{"compound": "initially bare TiN(100), then modified (N replaced by 3 Cl: 2.8 per nm²)", "system": "recoil ejection of Cl from the surface, kick along the outward normal to the Cl atom, which has 3 Cl-Ti bonds to the surface and lies 1.02 Å below the highest atom, 0.71 nm² cell at 0 K, one trajectory after a recoil of 5.088 eV", "method": "r2SCAN molecular dynamics", "remark": "the fragment may still share charge with the slab where its flight was stopped", "atomic-sphere magnetic moment of the Cl at t = 9.98 fs [μ_B]": 0.00, "atomic-sphere magnetic moment of the Cl at t = 21.4 fs [μ_B]": 0.00, "atomic-sphere magnetic moment of the Cl at t = 34.53 fs [μ_B]": 0.00, "atomic-sphere magnetic moment of the Cl at t = 47.16 fs [μ_B]": 0.00, "atomic-sphere magnetic moment of the Cl at t = 63.93 fs [μ_B]": 0.00, "atomic-sphere magnetic moment of the Cl at t = 83.58 fs [μ_B]": 0.00}